DFT results

* monoclinic Mn3In2TeO12 (#5): r2SCAN meta-GGA theoretical direct gap E_g^dir 2.15 eV
* rhombohedral LiLu2NbO6 (#146): HSE06 hybrid DFT theoretical direct gap E_g^dir 5.40 eV, theoretical density 7.35 g/cc, E_hull (compound itself excluded from the hull) 97 meV per atom
* rhombohedral Na2Mg3Cl8 (#166), spin polarization neglected: r²SCAN+rVV10 atomic volume 22.9 A^3/atom
* orthorhombic LuSBr (#59): r²SCAN+D4 energy of decomposition with release of solid Br 2.35 eV per Br atom, first-step mass loss due to Br release 13.9 %
* monoclinic Mg2Ga2O5 (#12): r2SCAN meta-GGA shear modulus G 98 GPa, Young's modulus 246 GPa
* monoclinic Ra2LuPaO6 (#12): HSE06 hybrid DFT theoretical direct gap E_g^dir 5.41 eV
* tetragonal HfMn5Ni (#107): r2SCAN meta-GGA maximum local magnetic moment 3.74 μ_B, saturation magnetic polarisation J_s 0.52 T, unsigned degree of spin polarisation at E_F 11 %
* LaYFe4 (F-43m): r2SCAN meta-GGA atomic volume 17.2 A^3/atom
* rhombohedral Au2CdSn7 (#160): DFT (PBEsol) ΔE_f -0.05 eV atom⁻¹
* hexagonal CsTaSe3 (#186): DFT (PBE) atomic volume 32.7 A^3/atom
* tetragonal Sc2BeC2 (#139): DFT (PBE) shear modulus G 61 GPa, Young's modulus 158 GPa
* cubic Ba2HfTiO6 (#225): r2SCAN meta-GGA atomic volume 13.6 A^3/atom
* MnCrI4 (P21212): r²SCAN+U+rVV10 net magnetization 0.00 Bohr magnetons per atom
* tetragonal La2Cr2As2O3 (#139): r2SCAN meta-GGA ΔE_f -2.27 eV atom⁻¹
* K4ScCr2F12 (Fdd2): r²SCANh theoretical energy band gap 2.62 eV
* monoclinic FeTiO3 (#15): r²SCAN+U theoretical density 4.67 g/cc, E_hull (compound itself excluded from the hull) 50 meV per atom [measured: FeTiO3 (ilmenite, R-3): density 4.7 g/cm³]